DFT results

With PBEsol ΔSCF on r2SCAN+rVV10 geometries, we obtain for a surface Si atom (bonded to 3 Si, and to O of the adsorbate; 0.3 Å below the adsorbate-free surface's top heavy atom) beside intact adsorbed AlMe2(OiPr) on bare Si(100), with buckled dimers (p(2×2)) (coverage 0.85 per nm²) (remark: its lab check passed, but had no case like this; at best metastable, as a reacted form is lower) a BE(Si 2p3/2) relative to E_vac of the surface prior to adsorption (single-line experimental calibration) of 105.14 eV and a Si 2p3/2 binding energy shift relative to the substrate peak of 0.80 eV.